ωB97M(2) with measured sublimation enthalpies predicts that the reaction Ni(acac)2(g) + 6 NH3(g) → Ni(s) + 6 HCN(g) + 4 CO(g) + 13 H2(g) (acac: acetylacetonate) (remark: the same calculation in ωB97M-V missed its lab check) has a ΔrH(298 K) of 14.95 eV.
ωB97M-V with measured sublimation enthalpies gives the reaction WOCl4(g) + 8/17 (CH3)3CNH2(g) → W(s) + 5/17 CH3CCH(g) + CO(g) + 4/17 N2(g) + 4 HCl(g) (remark: this method missed its lab check) a ΔrH(298 K) of 2.77 eV.
CCSD(T) with measured sublimation enthalpies and rev-vdW-DF2's formation energy of the solid gives the reaction TiI4(g) + Si3H8(g) → TiSi2(s) + SiI4(g) + 4 H2(g) a ΔrH(298 K) of -1.04 eV.
ωB97M(2) with measured sublimation enthalpies predicts that the reaction Ru(acac)3(g) + 2 CH3OH(g) → Ru(s) + Hacac(g) + 9/2 CH3CHO(g) + 3/2 CH2CO(g) (Hacac: acetylacetone (enol), acac: acetylacetonate) (remark: the same calculation in ωB97M-V missed its lab check) has a ΔrH(298 K) of 2.79 eV.